Simulation summary

At the HSE06 level, monoclinic C2H5AgN2O5 (P21/c) shows a calculated smallest direct gap of 4.52 eV and a calculated E_gap with SO coupling of 4.11 eV.
At the HSE06 level, triclinic C28H24CoN6O8 (P-1) shows a calculated smallest direct gap of 3.52 eV.
At the HSE06 level, monoclinic C15H16FeO2 (P21) shows a calculated smallest direct gap of 4.92 eV and a calculated E_gap with SO coupling of 4.87 eV.
At the HSE06 level, Ba2EuTe3 (P-3m1) shows a calculated smallest direct gap of 1.74 eV.
At the HSE06 level, triclinic Mn3Co3Sb2O16 (P1) shows a calculated smallest direct gap of 2.64 eV and a calculated E_gap with SO coupling of 2.56 eV.
At the HSE06 level, monoclinic magnesium chromium fluoride MgCrF5 (C2/c) shows a calculated smallest direct gap of 4.84 eV.
At the HSE06 level, monoclinic cesium praseodymium holmium sulfide Cs3PrHo2S6 (C2/m) (remark: 4f levels left out) shows a calculated smallest direct gap of 3.31 eV.
At the HSE06 level, orthorhombic sodium calcium molybdenum fluoride Na2CaMoF8 (Pmmm) shows a calculated smallest direct gap of 3.29 eV.
At the r²SCAN+U+rVV10 level, monoclinic lithium thallium molybdenum chloride LiTlMoCl6 (C2) shows a calculated smallest direct gap of 0.92 eV and a calculated E_gap with SO coupling of 0.78 eV.
At the GW (G0W0 from r²SCAN) level, Ba4AgAuO6 (Cmcm) shows a calculated smallest direct gap of 3.63 eV, a spectral weight of the quasiparticle peak at the VBM of 0.75, a Z factor at the conduction band edge of 0.77, a calculated E_gap with SO coupling of 3.33 eV and a calculated SOC-corrected minimum direct gap of 3.64 eV.
At the HSE06 level, LiScSe2 (R-3m) shows a calculated smallest direct gap of 3.00 eV, a calculated E_gap with SO coupling of 1.85 eV and a calculated SOC-corrected minimum direct gap of 2.84 eV.
At the HSE06 level, trigonal rubidium lead mercury fluoride Rb3PbHg2F9 (P-3m1) shows a calculated smallest direct gap of 3.84 eV, a calculated E_gap with SO coupling of 2.50 eV and a calculated SOC-corrected minimum direct gap of 3.77 eV.
At the r²SCAN+U level, monoclinic copper manganese oxide Cu3MnO6 (P21/c) shows a calculated smallest direct gap of 0.36 eV.
According to HSE06, orthorhombic sodium strontium europium antimonide Na3SrEu2Sb3 (Amm2) has a calculated smallest direct gap of 1.08 eV.
According to HSE06, orthorhombic C7H8IN (P212121) has a calculated smallest direct gap of 4.26 eV, a calculated E_gap with SO coupling of 4.15 eV and a calculated SOC-corrected minimum direct gap of 4.25 eV.
At the HSE06 level, BiAs2S4 (P1) shows a calculated smallest direct gap of 1.95 eV, a calculated E_gap with SO coupling of 1.36 eV and a calculated SOC-corrected minimum direct gap of 1.48 eV.
At the HSE06 level, monoclinic thallium lead hafnium sulfide Tl2PbHfS4 (C2/c) shows a calculated smallest direct gap of 2.34 eV, a calculated E_gap with SO coupling of 1.13 eV and a calculated SOC-corrected minimum direct gap of 2.09 eV.
At the HSE06 level, monoclinic LiCsSO4 (P21/c) shows a calculated smallest direct gap of 7.29 eV and a calculated E_gap with SO coupling of 7.25 eV.
At the HSE06 level, monoclinic cesium rubidium beryllium iodide CsRbBeI4 (P21/m) shows a calculated smallest direct gap of 5.03 eV, a calculated E_gap with SO coupling of 4.76 eV and a calculated SOC-corrected minimum direct gap of 4.76 eV.
According to HSE06, monoclinic Sc2NiB4O10 (P21/c) has a calculated smallest direct gap of 5.58 eV.
At the HSE06 level, monoclinic YbEu2SbO6 (P21/c) shows a calculated smallest direct gap of 0.98 eV.
At the r²SCAN+rVV10 level, monoclinic cesium tantalum iodide CsTaI6 (C2/c) shows a calculated smallest direct gap of 1.17 eV and a calculated E_gap with SO coupling of 0.83 eV.
According to HSE06, cubic rubidium calcium vanadium fluoride Rb2CaVF6 (Fm-3m) has a calculated smallest direct gap of 3.57 eV.
At the HSE06 level, rhombohedral francium barium nickel fluoride FrBa2Ni2F9 (R3m) shows a calculated smallest direct gap of 6.36 eV and a calculated E_gap with SO coupling of 6.03 eV.